a mean-field microkinetic model on rev-vdW-DF2 (worse than guessing on published processes) run on thermal atomic layer deposition of Ir on Ir(111) using IrCl(CO)3, O2 and NH3, pulsed in that order, doses: 10 Pa for 2 s then 100 Pa for 10 s then 100 Pa for 10 s, with 5 s purges (remark: this model missed its lab check; the model has no sink for the precursor's carbon, so any that stays limits growth; by-products leave only because the model's crowding weakens their binding; unlimited, CVD-like growth from an endless supply of gas; the outcome rests on a by-product's vapour pressure, which is very unsure) finished: net growth per cycle (GPC) of Ir at 400 °C = 2200 atoms/nm²